compound & symmetry & system & theory & density of electronic states g(E) within roughly 0.2 eV on either side of the Fermi level [states/eV per atom] \\
\hline
(110)-oriented B2 RuSc surface & Pm-3m & 9.1 Å film & PBE & 1.004 \\